Simulation summary

1. YBiS₃ (Pnma, orthorhombic): r²SCAN with spin-orbit coupling valence-band-edge spin splitting calculated with r²SCAN 0.000 meV, valence-band-edge Rashba constant calculated with r²SCAN 0.00 eV Å, r²SCAN spin-splitting energy ΔE at the CBM 0.000 meV, α_R (CBM, r2SCAN) 0.00 eV Å, valley splitting energy at the top of the valence band with the r2SCAN meta-GGA 0.000 meV
2. NaBiS2 (C2): r²SCAN with spin-orbit coupling valence-band-edge spin splitting calculated with r²SCAN 101 meV, r²SCAN spin-splitting energy ΔE at the CBM 89 meV, valley splitting energy at the top of the valence band with the r2SCAN meta-GGA 0.000 meV
3. CaAu₂O₄ (I4₁/a, tetragonal): r²SCAN with spin-orbit coupling valence-band-edge spin splitting calculated with r²SCAN 0.000 meV, valence-band-edge Rashba constant calculated with r²SCAN 0.00 eV Å, r²SCAN spin-splitting energy ΔE at the CBM 0.000 meV, α_R (CBM, r2SCAN) 0.00 eV Å, valley splitting energy at the top of the valence band with the r2SCAN meta-GGA 0.000 meV
4. Cs3Ca2MgBi3 (Cmme): r²SCAN with spin-orbit coupling valence-band-edge spin splitting calculated with r²SCAN 0.000 meV, valence-band-edge Rashba constant calculated with r²SCAN 0.00 eV Å, r²SCAN spin-splitting energy ΔE at the CBM 0.000 meV, α_R (CBM, r2SCAN) 0.00 eV Å, valley splitting energy at the top of the valence band with the r2SCAN meta-GGA 0.000 meV
5. Hg₃Te₂I₂ (I2₁3, cubic): r²SCAN with spin-orbit coupling valence-band-edge spin splitting calculated with r²SCAN 41 meV, r²SCAN spin-splitting energy ΔE at the CBM 1 meV, valley splitting energy at the top of the valence band with the r2SCAN meta-GGA 41 meV
6. Tl3AsS3 (R3m): r²SCAN with spin-orbit coupling valence-band-edge spin splitting calculated with r²SCAN 0.000 meV, valence-band-edge Rashba constant calculated with r²SCAN 0.03 eV Å, r²SCAN spin-splitting energy ΔE at the CBM 5 meV, α_R (CBM, r2SCAN) 0.21 eV Å, single-axis share of the spin texture at the conduction band minimum in r²SCAN 50 %
7. BiTeI (Pnma, orthorhombic): r²SCAN with spin-orbit coupling valence-band-edge spin splitting calculated with r²SCAN 0.000 meV, valence-band-edge Rashba constant calculated with r²SCAN 0.00 eV Å, r²SCAN spin-splitting energy ΔE at the CBM 0.000 meV, α_R (CBM, r2SCAN) 0.00 eV Å, valley splitting energy at the top of the valence band with the r2SCAN meta-GGA 0.000 meV
8. Na₂PtSe₂ (Cmc2₁, orthorhombic): r²SCAN with spin-orbit coupling valence-band-edge spin splitting calculated with r²SCAN 13 meV, valence-band-edge Rashba constant calculated with r²SCAN 0.15 eV Å, r²SCAN VB-edge uniaxial spin fraction 86 %, overall uniaxial spin fraction at the valence band maximum in r²SCAN 84 %, r²SCAN spin-splitting energy ΔE at the CBM 16 meV
9. CdAs₂ (I4₁22, tetragonal): r²SCAN with spin-orbit coupling valence-band-edge spin splitting calculated with r²SCAN 5 meV, valence-band-edge Rashba constant calculated with r²SCAN 0.34 eV Å, r²SCAN VB-edge uniaxial spin fraction 96 %, overall uniaxial spin fraction at the valence band maximum in r²SCAN 96 %, r²SCAN spin-splitting energy ΔE at the CBM 0.000 meV
10. Cs₃LiPb₅ (I4mm, tetragonal): r²SCAN with spin-orbit coupling valence-band-edge spin splitting calculated with r²SCAN 17 meV, r²SCAN spin-splitting energy ΔE at the CBM 10 meV, α_R (CBM, r2SCAN) 0.21 eV Å, single-axis share of the spin texture at the conduction band minimum in r²SCAN 50 %, overall uniaxial spin fraction at the conduction band minimum in r²SCAN 50 %
11. BiSeI (P3m1, trigonal): r²SCAN with spin-orbit coupling valence-band-edge spin splitting calculated with r²SCAN 156 meV, valence-band-edge Rashba constant calculated with r²SCAN 1.31 eV Å, r²SCAN VB-edge uniaxial spin fraction 50 %, r²SCAN spin-splitting energy ΔE at the CBM 484 meV, α_R (CBM, r2SCAN) 3.58 eV Å
12. HfTiS₆ (Pm, monoclinic): r²SCAN with spin-orbit coupling valence-band-edge spin splitting calculated with r²SCAN 8 meV, r²SCAN spin-splitting energy ΔE at the CBM 0.000 meV, α_R (CBM, r2SCAN) 0.03 eV Å, valley splitting energy at the top of the valence band with the r2SCAN meta-GGA 8 meV
13. PaCI (P4/nmm, tetragonal): r²SCAN with spin-orbit coupling valence-band-edge spin splitting calculated with r²SCAN 0.000 meV, valence-band-edge Rashba constant calculated with r²SCAN 0.00 eV Å, r²SCAN spin-splitting energy ΔE at the CBM 0.000 meV, α_R (CBM, r2SCAN) 0.00 eV Å, valley splitting energy at the top of the valence band with the r2SCAN meta-GGA 0.000 meV
14. IrPSe (P213): r²SCAN with spin-orbit coupling valence-band-edge spin splitting calculated with r²SCAN 40 meV, r²SCAN spin-splitting energy ΔE at the CBM 1 meV, α_R (CBM, r2SCAN) 0.06 eV Å, single-axis share of the spin texture at the conduction band minimum in r²SCAN 33 %, overall uniaxial spin fraction at the conduction band minimum in r²SCAN 33 %
15. Tl₃ScF₆ (Cc, monoclinic): r²SCAN with spin-orbit coupling valence-band-edge spin splitting calculated with r²SCAN 1 meV, r²SCAN spin-splitting energy ΔE at the CBM 51 meV, valley splitting energy at the top of the valence band with the r2SCAN meta-GGA 1 meV
16. Ca₄MgCdSb₄ (Cm, monoclinic): r²SCAN with spin-orbit coupling valence-band-edge spin splitting calculated with r²SCAN 13 meV, valence-band-edge Rashba constant calculated with r²SCAN 0.44 eV Å, r²SCAN VB-edge uniaxial spin fraction 88 %, overall uniaxial spin fraction at the valence band maximum in r²SCAN 81 %, r²SCAN spin-splitting energy ΔE at the CBM 0.000 meV
17. Lu₄Hf₃O₁₂ (P1̄, triclinic): r²SCAN with spin-orbit coupling valence-band-edge spin splitting calculated with r²SCAN 0.000 meV, valence-band-edge Rashba constant calculated with r²SCAN 0.00 eV Å, r²SCAN spin-splitting energy ΔE at the CBM 0.000 meV, α_R (CBM, r2SCAN) 0.00 eV Å, valley splitting energy at the top of the valence band with the r2SCAN meta-GGA 0.000 meV
18. In2SbAs (I-42d): r²SCAN with spin-orbit coupling valence-band-edge spin splitting calculated with r²SCAN 0.000 meV, valence-band-edge Rashba constant calculated with r²SCAN 0.06 eV Å, r²SCAN VB-edge uniaxial spin fraction 50 %, overall uniaxial spin fraction at the valence band maximum in r²SCAN 50 %, r²SCAN spin-splitting energy ΔE at the CBM 0.000 meV
19. PbCN₂ (Pnma, orthorhombic): r²SCAN with spin-orbit coupling valence-band-edge spin splitting calculated with r²SCAN 0.000 meV, valence-band-edge Rashba constant calculated with r²SCAN 0.00 eV Å, r²SCAN spin-splitting energy ΔE at the CBM 0.000 meV, α_R (CBM, r2SCAN) 0.00 eV Å, valley splitting energy at the top of the valence band with the r2SCAN meta-GGA 0.000 meV
20. PbLuCuSe₃ (Cmcm, orthorhombic): r²SCAN with spin-orbit coupling valence-band-edge spin splitting calculated with r²SCAN 0.000 meV, valence-band-edge Rashba constant calculated with r²SCAN 0.00 eV Å, r²SCAN spin-splitting energy ΔE at the CBM 0.000 meV, α_R (CBM, r2SCAN) 0.00 eV Å, valley splitting energy at the top of the valence band with the r2SCAN meta-GGA 0.000 meV
21. Cs₂ZrCl₆ (Fm3̄m, cubic): r²SCAN with spin-orbit coupling valence-band-edge spin splitting calculated with r²SCAN 0.000 meV, valence-band-edge Rashba constant calculated with r²SCAN 0.00 eV Å, r²SCAN spin-splitting energy ΔE at the CBM 0.000 meV, α_R (CBM, r2SCAN) 0.00 eV Å, valley splitting energy at the top of the valence band with the r2SCAN meta-GGA 0.000 meV
22. BiIr2SbS2 (P21): r²SCAN with spin-orbit coupling valence-band-edge spin splitting calculated with r²SCAN 294 meV, valence-band-edge Rashba constant calculated with r²SCAN 1.70 eV Å, r²SCAN VB-edge uniaxial spin fraction 98 %, r²SCAN spin-splitting energy ΔE at the CBM 21 meV, α_R (CBM, r2SCAN) 0.37 eV Å
23. Tl₃SbS₃ (R3m, rhombohedral): r²SCAN with spin-orbit coupling valence-band-edge spin splitting calculated with r²SCAN 0.000 meV, valence-band-edge Rashba constant calculated with r²SCAN 0.02 eV Å, r²SCAN spin-splitting energy ΔE at the CBM 496 meV, valley splitting energy at the top of the valence band with the r2SCAN meta-GGA 0.000 meV
24. HgAu₂S₂ (P2₁2₁2₁, orthorhombic): r²SCAN with spin-orbit coupling valence-band-edge spin splitting calculated with r²SCAN 8 meV, valence-band-edge Rashba constant calculated with r²SCAN 0.40 eV Å, r²SCAN VB-edge uniaxial spin fraction 82 %, overall uniaxial spin fraction at the valence band maximum in r²SCAN 82 %, r²SCAN spin-splitting energy ΔE at the CBM 11 meV
25. LiAu2Cl3 (C2221): r²SCAN with spin-orbit coupling valence-band-edge spin splitting calculated with r²SCAN 2 meV, valence-band-edge Rashba constant calculated with r²SCAN 0.04 eV Å, r²SCAN spin-splitting energy ΔE at the CBM 0.000 meV, α_R (CBM, r2SCAN) 0.00 eV Å, valley splitting energy at the top of the valence band with the r2SCAN meta-GGA 0.000 meV
26. RbBi₂F₇ (Cmmm, orthorhombic): r²SCAN with spin-orbit coupling valence-band-edge spin splitting calculated with r²SCAN 0.000 meV, valence-band-edge Rashba constant calculated with r²SCAN 0.00 eV Å, r²SCAN spin-splitting energy ΔE at the CBM 0.000 meV, α_R (CBM, r2SCAN) 0.00 eV Å, valley splitting energy at the top of the valence band with the r2SCAN meta-GGA 0.000 meV
27. BaAlGeH (P3m1, trigonal): r²SCAN with spin-orbit coupling valence-band-edge spin splitting calculated with r²SCAN 22 meV, valence-band-edge Rashba constant calculated with r²SCAN 0.02 eV Å, r²SCAN spin-splitting energy ΔE at the CBM 18 meV, valley splitting energy at the top of the valence band with the r2SCAN meta-GGA 0.000 meV
28. RbAuBr₃ (I4/mmm, tetragonal): r²SCAN with spin-orbit coupling valence-band-edge spin splitting calculated with r²SCAN 0.000 meV, valence-band-edge Rashba constant calculated with r²SCAN 0.00 eV Å, r²SCAN spin-splitting energy ΔE at the CBM 0.000 meV, α_R (CBM, r2SCAN) 0.00 eV Å, valley splitting energy at the top of the valence band with the r2SCAN meta-GGA 0.000 meV
29. AcTaO₄ (I4₁/a, tetragonal): r²SCAN with spin-orbit coupling valence-band-edge spin splitting calculated with r²SCAN 0.000 meV, valence-band-edge Rashba constant calculated with r²SCAN 0.00 eV Å, r²SCAN spin-splitting energy ΔE at the CBM 0.000 meV, α_R (CBM, r2SCAN) 0.00 eV Å, valley splitting energy at the top of the valence band with the r2SCAN meta-GGA 0.000 meV
30. PtGeI₆ (R3̄, rhombohedral): r²SCAN with spin-orbit coupling valence-band-edge spin splitting calculated with r²SCAN 0.000 meV, valence-band-edge Rashba constant calculated with r²SCAN 0.00 eV Å, r²SCAN spin-splitting energy ΔE at the CBM 0.000 meV, α_R (CBM, r2SCAN) 0.00 eV Å, valley splitting energy at the top of the valence band with the r2SCAN meta-GGA 0.000 meV
31. LiCuThSe₃ (Cmcm, orthorhombic): r²SCAN with spin-orbit coupling valence-band-edge spin splitting calculated with r²SCAN 0.000 meV, valence-band-edge Rashba constant calculated with r²SCAN 0.00 eV Å, r²SCAN spin-splitting energy ΔE at the CBM 0.000 meV, α_R (CBM, r2SCAN) 0.00 eV Å, valley splitting energy at the top of the valence band with the r2SCAN meta-GGA 0.000 meV
32. Tl3TaTe4 (I-43m): r²SCAN with spin-orbit coupling valence-band-edge spin splitting calculated with r²SCAN 0.000 meV, r²SCAN spin-splitting energy ΔE at the CBM 152 meV, α_R (CBM, r2SCAN) 1.46 eV Å, single-axis share of the spin texture at the conduction band minimum in r²SCAN 100 %, overall uniaxial spin fraction at the conduction band minimum in r²SCAN 33 %